DFT results

We ran MACE-MPA-0 (machine-learned potential) on InGaNAs [R3m, #160] and found that its lowest optical phonon at the zone centre (negative if imaginary) is 66.16 cm⁻¹.

We ran DFT (PBE) on KBiTe2 [R-3m, #166] (remark: without LO-TO splitting) and found that its highest zone-center phonon is 123 cm⁻¹.

When Co3Fe [P-3m1, #164] is calculated with DFT (PBE), the magnetic moment is 1.82 μB per atom.

We ran DFT (PBE) on an atomically thin sheet of BiSbSTe2 (remark: doubtful) and found that its ionization energy is 6.14 eV.